First-principles data

When a defect pair of a sulfur vacancy and tungsten-site tantalum in 2H-tungsten(IV) sulfide (2H polytype, at the measured lattice, charge -1, atom: W with 5 S at 2.38 to 2.40 Å and 1 Ta at 3.04 Å, 2.4 Å from the defect) is calculated with PBEsol ΔSCF on r2SCAN geometries (remark: such values missed their lab check, which had only other elements), the change in tungsten 4f binding energy from its perfect-crystal value is -0.66 eV.
When a W atom (bonded to 1 H at 2.03 Å and 5 Se at 2.49 to 2.53 Å; bonded to the added H; 3.1 Å into the monolayer WSe2 from the other interface) at a Se vacancy with added 2 H (charge +2; 1.3 Å into the monolayer WSe2 from the interface) in a stack of a-HfO2/1L-WSe2 heterostructure is calculated with PBEsol ΔSCF on HSE06+D3(BJ) geometries (remark: atoms' shifts narrowly missed their lab check; one small model of the interface), the W 4f BE shift with respect to the mean line of pristine 1L WSe2 is 0.61 eV, the initial-state part of the W 4f shift (relative to the mean line inside the monolayer WSe2 without the defect) is 0.69 eV and the final-state (screening) part of the W 4f shift (relative to the mean line inside the monolayer WSe2 without the defect) is -0.08 eV.